{"formula": "MgN2Zr", "sg": "I4_1/amd", "xc": "r2SCAN", "crystallographic density D_x [g/cc]": 5.22, "energy relative to competing phases [meV/atom]": -112, "E_coh [eV atom⁻¹]": 5.85}